At the r2SCAN level, Pb₅TeO₈ (100) [#14] (remark: on (100), nearest to O) shows a H₂ dissociation barrier relative to the adsorbed molecule at the r2SCAN level of 0.41 eV, an E_a(H₂(g) dissociative adsorption, r2SCAN) of 0.323 eV and a r2SCAN TS energy for H₂ dissociation relative to the gas-phase molecule and clean surface of 0.32 eV.
According to r2SCAN, LaNi₃Ge₂ (10-14) [#194] (remark: on (10−14), next to Ni) has a H₂ dissociation barrier relative to the adsorbed molecule at the r2SCAN level of 0.09 eV and a r2SCAN TS energy for H₂ dissociation relative to the gas-phase molecule and clean surface of -0.29 eV.